Task: estimate the r2SCAN + Landauer transport result for the Ru-decorated Σ3(111)/[1-10] coherent twin GB in fcc-Ir (substitutional solute on the Ir site, 5.21 atoms nm⁻²) (remark: this method missed its lab check on pure metals' clean boundaries; the solute hardly binds there; the solute's site lies off the boundary plane; may not be converged).
Answer: specific resistance added to the clean boundary's 0.0365 fΩ m², specific resistance 0.134 fΩ m², mean electron reflection probability 20.3 % and Landauer conductance per area 1.510 ×10¹⁵ S/m²